DFT results

Crystal; Symmetry; Theory; Lowest optical-branch frequency at the BZ center (negative for an imaginary mode) [cm^-1]
Cu2HfP2; P-3m1; GGA-PBEsol; 114.4
V2Nb3N5; P-6m2; GGA-PBEsol; 124.7